First-principles data

r2SCAN predicts that Sc6RuGe2 in P-62m has a formation enthalpy of -0.7 eV/atom.

r²SCAN+U predicts that LiNd2FeO6 in R-3 has a formation enthalpy of -2.7 eV/atom.

r²SCAN+U+rVV10 gives Fr2NiI4 in No. 11 a formation enthalpy of -1.1 eV/atom.

r²SCAN+U+rVV10 gives In2CrBr4 in I4/mmm a formation enthalpy of -0.8 eV/atom.

r2SCAN gives Nb6FeIn in No. 200 a formation enthalpy of 0.0 eV/atom.

r2SCAN gives Mg2PdO4 in No. 74 a formation enthalpy of -1.9 eV/atom.

r2SCAN gives Rb4K3AgF8 in No. 166 a formation enthalpy of -2.7 eV/atom.

r2SCAN predicts that Fr2PtH6 in No. 225 has a formation enthalpy of -0.4 eV/atom.

r²SCAN+rVV10 predicts that AgAuSb4 in No. 10 has a formation enthalpy of 0.1 eV/atom.

r2SCAN gives TlH2PO3Se in Cm a formation enthalpy of -1.3 eV/atom.

r2SCAN gives ScPd4In in C2/m a formation enthalpy of -0.7 eV/atom.

r2SCAN predicts that Cs2TmTe3O12 in R-3m has a formation enthalpy of -1.6 eV/atom.

r²SCAN+rVV10 gives KCuThSe2S in No. 63 a formation enthalpy of -1.6 eV/atom.

r2SCAN predicts that Ca2LaPd4Ga2 in No. 12 has a formation enthalpy of -0.8 eV/atom.

r2SCAN gives VGa in No. 123 a formation enthalpy of -0.3 eV/atom.

r2SCAN predicts that LaPt2As2 in I4/mmm has a formation enthalpy of -1.0 eV/atom.